Calculated properties

MnNi3F8 (space group P2/m), -0.8% biaxial strain in the (001) plane
functional: LDA+U
largest spin moment on one atom: 4.624 μB

Ba₂CoAlF₉ (space group P2₁)
functional: r²SCAN
largest spin moment on one atom: 2.750 μB